LAK on r2SCAN geometries run on amorphous Ga-Zn oxide (Ga:Zn = 5:1), O atom (bonded to 2 Ga and 1 Zn; 3.17 Å from the defect) at an O vacancy (charge 0; the missing O was bonded to 2 Ga and 1 Zn; nearest metals Ga at 1.3 Å, Zn at 1.8 Å, Ga at 2.4 Å, Ga at 2.9 Å and Zn at 3.5 Å) (remark: such values missed their lab check; a learned potential made the glass) finished: quadrupole coupling C_Q of ¹⁷O = 4.73 MHz
hybrid DFT (HSE06) run on structural model 3 of SiO2 on (001)-oriented Si, Si atom (bonded to 1 H at 1.48 Å and 3 Si at 2.32 to 2.33 Å; bonded to the added H; 2.1 Å into the Si from the interface) at a Si vacancy with added 2 H (charge -1; spin moment 1 μB; 3.4 Å into the Si from the interface) in a stack (remark: one small model of the interface) finished: intrinsic-atomic-orbital (IAO) charge of Si (ground state) = -0.02 e
LC-ωPBE-D3(BJ)/SMD//B3LYP-D4 run on formation of GeH4 and GeF2(OH)2 from HF and GeF(OH)2(GeH3) in aqueous solution, undissociated solutes at 1 mol L⁻¹ in pure water, no explicit solvent molecules (remark: checked against only a few measurements; the continuum hydrates HF too weakly) finished: Gibbs energy of reaction at 25 °C = -13.7 kJ/mol
r2SCAN+rVV10 on rev-vdW-DF2 geometries run on rutile TiO2, clean (110) surface, ordered monolayer of the phosphonic acid C12H24F3O3P (R-PO(OH)2 → RPO3H* + H*, R = 12,12,12-trifluorododecyl, H* on a surface anion), packing density 2.61 molecules/nm², 1 per supercell (remark: not checked against measurements; sensitive to the slab's thickness) finished: reaction energy per molecule (from the uncoated surface and the gas, negative if favourable) = -3.87 eV